r²SCAN gives vanadium (V, which isn't a vacancy) on In's site in bixbyite In2O3 [Ia-3] (on the In site with 6 O neighbours at a mean 2.19 Å, net spin 0 μB at charge +2 and 1 μB at charge +1) (remark: this method missed its lab check) a transition level above valence band (+2/+1) of 1.26 eV and a transition level below conduction band (+2/+1) of 0.41 eV.
LDA predicts that rutile TiO2 with 2 Dy for Ti and 1 O vacancy in 16 formula units (lowest arrangement found, stress-free, space group P1, the ideal rutile cell's axes a ≤ b, single domain at 0 K and fixed strain) (remark: the same calculation in r2SCAN+rVV10 missed its lab check; the rutile cell is partly reconstructed; the rutile cell can't hold a distortion that may lower it; seems to include a switch that may be irreversible; the cell is polar, so this may be a frozen ferroelectric's response; undoped rutile TiO2 comes out much too soft) has a permittivity between fields of ±1 MV/cm (along c) of 189, a polarization induced by 1 MV/cm (along c, in the stiffer sense) of 10.57 μC/cm², an energy density stored at 1 MV/cm (along c, in the stiffer sense) of 4.82 J/cm³, a polarization induced by 1 MV/cm (along c, in the softer sense) of 22.68 μC/cm² and an energy density stored at 1 MV/cm (along c, in the softer sense) of 9.49 J/cm³.
PBE0-D3(BJ) gives the gas-phase reaction InH2(NEt2) → InH3 + EtN=CHMe (remark: not checked against measurements) a reaction enthalpy at 298 K of 96.0 kJ/mol and a reaction entropy at 298 K and 1 bar of 156 J/(mol K).
RPBE//rev-vdW-DF2 predicts that the reaction Ru(dmbd)(CO)3(g) + 5/4 CH3OH(g) → Ru(s) + 5/4 dmbd(g) + 3/2 CO2(g) + 5/4 HCHO(g) (dmbd: 2,3-dimethylbutadiene) (remark: this method missed its lab check, putting depositions too far uphill) has an electronic reaction energy of 0.33 eV, a reaction free energy with each gas at 1 bar (200 °C) of -0.84 eV, a reaction free energy with each gas at 1 bar (300 °C) of -1.05 eV and a reaction free energy with each gas at 1 bar (400 °C) of -1.26 eV.